Formula  Case  Theory  Remark  Result
amorphous indium gallium zinc oxide with an atomic ratio of In:Ga:Zn = 2:3:1  O atom (bonded to 1 In, 1 Ga and 2 Zn; 3.69 Å from the defect) at an O vacancy holding one H (charge -1; as H on metal; the missing O was bonded to 1 In, 2 Ga and 1 Zn; nearest metals Zn at 1.6 Å, Ga at 2.0 Å, Ga at 2.1 Å, In at 2.5 Å and Ga at 2.9 Å)  HSE06 on r²SCAN geometries  such values missed their lab check; a learned potential made the glass; it may ionize in a larger cell; metals trap two of the electrons, and in HSE06 such forms are almost never as stable as charge +1  quadrupole coupling C_Q of ¹⁷O -3.99 MHz
intralayer interstitial H_i in unsupported monolayer GaSe  -  dielectric-dependent range-separated hybrid r²SCAN  -  most stable charge with Fermi level in mid gap 1 e; highest stable charge 1 e; lowest stable charge -1 e